Calculated properties

Formula; Space group; Case; Theory; Remark; Result
LiO (dilithium peroxide); C2/m; -; DFT (r2SCAN); -; "shortest O–X distance (X in the first shell) 1.516 Å; maximum first-shell O–neighbour separation r_max 1.516 Å"
wolframite-type nickel(II) molybdate; P2/c; -; hybrid DFT (HSE06); not the ground state; "shortest O–X distance (X in the first shell) 1.770 Å; maximum first-shell O–neighbour separation r_max 2.154 Å"
PbTiO3 (lead(II) titanate); P21/m; -; DFT (r2SCAN); -; "shortest O–X distance (X in the first shell) 1.757 Å; maximum first-shell O–neighbour separation r_max 1.991 Å"
Bi2WO6 (bismuth tungsten oxide); Aea2; uniaxially strained by -2.25% along [010]; DFT (r2SCAN); doubtful: two programs disagree under PBEsol; shortest O–X distance (X in the first shell) 1.793 Å
Cs2OsO2F4; C2/m; -; DFT (r2SCAN); -; "shortest O–X distance (X in the first shell) 1.737 Å; maximum first-shell O–neighbour separation r_max 1.737 Å"
CaNb2O6; C2/m; -; DFT (r2SCAN); -; "shortest O–X distance (X in the first shell) 1.806 Å; maximum first-shell O–neighbour separation r_max 2.230 Å"
ZnTeO4; P2/c; -; hybrid DFT (HSE06); -; "shortest O–X distance (X in the first shell) 1.843 Å; maximum first-shell O–neighbour separation r_max 2.206 Å"
TaAsO5; P4/nmm; uniaxially strained by -3.6% along [110]; DFT (r2SCAN); doubtful: two programs disagree under PBEsol; "shortest O–X distance (X in the first shell) 1.667 Å; maximum first-shell O–neighbour separation r_max 2.180 Å"